Calculated properties

Q: What does r2SCAN+rVV10 give for PbSb2O6-type CaSb2O6 (P-31m)?
A: The ΔE<sub>f</sub> is -2.13 eV/atom.

Task: estimate the r2SCAN+rVV10 result for orthorhombic BaF2 (Pnma).
Answer: ΔE<sub>f</sub> -4.22 eV/atom
When BaF2 (Fm-3m) is measured, the formation enthalpy is -286.9 kcal/mol (single crystal, 298 K).

Task: estimate the r2SCAN+rVV10 result for RbNi<sub>4</sub>O<sub>8</sub> (C2/m).
Answer: ΔE<sub>f</sub> -1.16 eV/atom

Task: estimate the HSE06+D3 result for phosphorus pentaiodide (PI<sub>5</sub>) (P6<sub>3</sub>/mmc).
Answer: ΔE<sub>f</sub> 0.17 eV/atom

Q: What does r²SCAN give for BaAl<sub>3</sub>Si<sub>3</sub> (Pm-3n)?
A: The ΔE<sub>f</sub> is -0.14 eV/atom.

Q: What does r²SCAN give for Fe3CrO6 (R3)?
A: The ΔE<sub>f</sub> is -1.87 eV/atom.

Q: What does r2SCAN+rVV10 give for Hf<sub>2</sub>Nb<sub>2</sub>O<sub>9</sub> (Ima2)?
A: The ΔE<sub>f</sub> is -3.35 eV/atom.

Q: What does r²SCAN give for Ca<sub>8</sub>Au<sub>3</sub> (R-3m)?
A: The ΔE<sub>f</sub> is -0.45 eV/atom.

Task: estimate the GGA-PBE result for CuTiF6 (P-1).
Answer: ΔE<sub>f</sub> -2.67 eV/atom

Q: What does r2SCAN+rVV10 give for RbBi<sub>2</sub>CuTe<sub>4</sub> (Cmcm)?
A: The ΔE<sub>f</sub> is -0.42 eV/atom.

Q: What does r2SCAN+rVV10 give for cubic Ca<sub>3</sub>PCl<sub>3</sub>?
A: The ΔE<sub>f</sub> is -2.37 eV/atom.

Q: What does r2SCANh give for CsRu(PO<sub>4</sub>)<sub>2</sub> (C2/m)?
A: The ΔE<sub>f</sub> is -2.02 eV/atom.

Task: estimate the r²SCAN result for LiTiRhSn (F-43m).
Answer: ΔE<sub>f</sub> -0.72 eV/atom

Task: estimate the r²SCAN result for NaFeS<sub>2</sub> (R3m).
Answer: ΔE<sub>f</sub> -0.81 eV/atom

Q: What does r2SCAN+rVV10 give for Na<sub>3</sub>LaI<sub>3</sub>Br<sub>3</sub> (R3)?
A: The ΔE<sub>f</sub> is -1.75 eV/atom.

Q: What does r2SCAN+rVV10 give for KCaAs (F-43m)?
A: The ΔE<sub>f</sub> is -0.67 eV/atom.

Q: What does r²SCAN give for GdZnBr5 (P4/n)?
A: The ΔE<sub>f</sub> is -1.62 eV/atom.

Q: What does r2SCAN+rVV10 give for ordered Rb<sub>0.5</sub>K<sub>0.5</sub>GeCl<sub>3</sub> (P2<sub>1</sub>)?
A: The ΔE<sub>f</sub> is -1.55 eV/atom.

Q: What does GGA-PBEsol give for YPaPt<sub>2</sub> (Pmmn)?
A: The ΔE<sub>f</sub> is -1.07 eV/atom.

Q: What does r²SCAN give for Y<sub>2</sub>U<sub>2</sub>S<sub>3</sub> (R-3m)?
A: The ΔE<sub>f</sub> is -1.78 eV/atom.

Q: What does r2SCAN+rVV10 give for skippenite (Bi<sub>2</sub>TeSe<sub>2</sub>)?
A: The ΔE<sub>f</sub> is -0.35 eV/atom.
Experimentally, it has a formation enthalpy of -128 kJ/mol.

Q: What does r²SCAN give for LiY<sub>2</sub>CuGe<sub>2</sub> (P-6m2)?
A: The ΔE<sub>f</sub> is -0.77 eV/atom.

Task: estimate the GGA-PBE result for Zr<sub>2</sub>Mn (I4/mcm).
Answer: ΔE<sub>f</sub> -0.02 eV/atom

Task: estimate the r²SCAN result for Si<sub>3</sub>As<sub>4</sub> (P-43m).
Answer: ΔE<sub>f</sub> -0.05 eV/atom

Q: What does r²SCAN give for PbSiAs<sub>2</sub> (I-42d)?
A: The ΔE<sub>f</sub> is -0.01 eV/atom.

Q: What does r2SCAN+U give for NaYFe2O6 (P21/m)?
A: The ΔE<sub>f</sub> is -2.11 eV/atom.

Task: estimate the GGA-PBE result for LaZnGeH (P4/nmm).
Answer: ΔE<sub>f</sub> -0.64 eV/atom

Task: estimate the r2SCAN+rVV10 result for arsenic(III) telluride (As<sub>2</sub>Te<sub>3</sub>) (P2<sub>1</sub>/c).
Answer: ΔE<sub>f</sub> 0.02 eV/atom
As measured, As2Te3 (C2/m) has a formation enthalpy of -9 kcal/mol (298 K).

Q: What does r²SCAN give for Cr5O8 (C2/m)?
A: The ΔE<sub>f</sub> is -2.32 eV/atom.

Q: What does r2SCAN+rVV10 give for Tl<sub>2</sub>AuPTe<sub>4</sub> (I-42m)?
A: The ΔE<sub>f</sub> is -0.07 eV/atom.

Q: What does r2SCAN+U give for CaMnBr<sub>4</sub> (Fdd2)?
A: The ΔE<sub>f</sub> is -1.75 eV/atom.

Task: estimate the B3LYP result for Ac<sub>2</sub>NiMnO<sub>6</sub> (R-3).
Answer: ΔE<sub>f</sub> -2.79 eV/atom